DFT-PBE predicts that PtSn4 in Ccce has a density of states within about 0.2 eV of the Fermi energy of 0.304 states/eV per atom.

DFT-PBE gives Pd in Fm-3m a density of states within about 0.2 eV of the Fermi energy of 2.243 states/eV per atom, an average band velocity magnitude at EF of 2.750 10⁵ m/s, a GH of 45.71 GPa, a Young's modulus E in the Hill approximation of 125.8 GPa, a single-crystal elastic constant C11 of 201.8 GPa and a single-crystal elastic constant C12 of 152.7 GPa. In experiments on Pd (Fm-3m), the shear modulus is 43.6 GPa (fcc), the Young's modulus is 123 GPa (polycrystal, conventional grain size), the C11 is 234 GPa and the C12 is 176 GPa (cubic, single crystal).

optB86b-vdW predicts that Sn5Ge3 in P-43m has a density of states within about 0.2 eV of the Fermi energy of 0.061 states/eV per atom.

DFT (r2SCAN) predicts that WTiC2 in Pmm2 has a density of states within about 0.2 eV of the Fermi energy of 0.737 states/eV per atom and an average band velocity magnitude at EF of 2.815 10⁵ m/s.

DFT-PBEsol predicts that Ba3Zr3In2C2 in P-4m2 has a density of states within about 0.2 eV of the Fermi energy of 0.555 states/eV per atom.

DFT-PBEsol gives fluorite-type CoSi2 in Fm-3m (+2.4% uniaxial strain along [111]) a density of states within about 0.2 eV of the Fermi energy of 0.343 states/eV per atom, an average band velocity magnitude at EF of 7.444 10⁵ m/s, a strain energy of 5.658 meV per atom and a uniaxial stress (+ tensile, − compressive) of 5.755 GPa.

revPBE gives Pt2Ge in P6_3/mmc a density of states within about 0.2 eV of the Fermi energy of 0.519 states/eV per atom.

PBEsol+D3(BJ) predicts that GaAlNAs in P3m1 has a density of states within about 0.2 eV of the Fermi energy of 0.081 states/eV per atom.

DFT (r2SCAN) gives Cu2SnMoTe6 in R3 a density of states within about 0.2 eV of the Fermi energy of 0.529 states/eV per atom.

DFT-PBEsol gives a sheet of NbSe2 a density of states within about 0.2 eV of the Fermi energy of 0.902 states/eV per atom.

LAK gives TiIrSi2 in P21/m (+2% biaxial strain in the (001) plane) a density of states within about 0.2 eV of the Fermi energy of 0.444 states/eV per atom.

LAK predicts that Mo2Co in Fm-3m has a density of states within about 0.2 eV of the Fermi energy of 1.292 states/eV per atom and an average band velocity magnitude at EF of 3.164 10⁵ m/s.

DFT (r2SCAN) predicts that ordered W0.5Mo0.5N in P-3m1 has a density of states within about 0.2 eV of the Fermi energy of 0.428 states/eV per atom and an average band velocity magnitude at EF of 7.515 10⁵ m/s.

DFT-PBE predicts that ZrNiSi2 in P4/mmm has a density of states within about 0.2 eV of the Fermi energy of 0.492 states/eV per atom and an average band velocity magnitude at EF of 4.720 10⁵ m/s.

WC predicts that TiMo4 in Fmmm has a density of states within about 0.2 eV of the Fermi energy of 0.805 states/eV per atom.

r2SCAN+rVV10 gives SrAg2Ge2 in I4/mmm a density of states within about 0.2 eV of the Fermi energy of 0.292 states/eV per atom.